First-principles data

According to PBEsol ΔSCF on r2SCAN+rVV10 geometries, a surface Mo atom (bonded to H and 10 Mo, and to Al of the adsorbate; level with the adsorbate-free surface's top heavy atom) beside intact adsorbed AlHMe2 on uncovered (110) face of molybdenum (at a coverage of 0.89/nm²) (remark: its lab check passed, but had no case like this; partly dissociated, with a bond stretched by over 18%; at best metastable, as a reacted form is lower) has a core-level Mo 3d5/2 binding energy (from the Fermi level, calibrated to one measured line) of 227.59 eV and a core-level Mo 3d5/2 binding-energy shift (relative to the substrate's own line) of -0.31 eV.
At the r2SCAN ΔSCF on r2SCAN+rVV10 geometries level, a Mo atom (bonded to 6 F, and to O of the surface) of intact adsorbed MoF6 on amorphous HfO2 with 6.7 F per nm² (coverage 0.84 per nm²) (remark: its lab check passed, but had no case like this; one small patch, and a learned potential made the glass; the surface is metastable, as it has a lower form; its calibration, in a metal, may not carry over; a bond of the surface opens; less sure, as electrons probably drifted into a level that the hole pulls down; functionals disagree widely; less sure for a transition metal in a compound) shows a core-level Mo 3d5/2 binding energy (from the vacuum level of the adsorbate-free surface, calibrated to one measured line) of 240.22 eV.
At the PBEsol ΔSCF on r2SCAN+rVV10 geometries level, a Mo atom (in Cl2MoO; bonded to O and 2 Cl, and to 2 Rh of the surface) of reacted MoOCl4 (split into Cl2MoO (on Rh) and 2 × Cl (on Rh)) on uncovered (111) face of rhodium (at a coverage of 1.01/nm²) (remark: its lab check passed, but had no case like this; its calibration, in a metal, may not carry over; other products may be lower; less sure for a transition metal in a compound) shows a core-level Mo 3d5/2 binding energy (from the Fermi level, calibrated to one measured line) of 229.17 eV.
According to RPBE ΔSCF on r2SCAN+rVV10 geometries, a Mo atom (in F5Mo; bonded to 5 F, and to Cu of the surface) of the adsorbed product of the step MoF6 → MoF5* + F* on uncovered (111) face of copper (at a coverage of 1.14/nm²) (remark: its lab check passed, but had no case like this; may be in another magnetic state; its calibration, in a metal, may not carry over; the product may have lower forms; less sure for a transition metal in a compound) has a core-level Mo 3d5/2 binding energy (from the Fermi level, calibrated to one measured line) of 229.13 eV.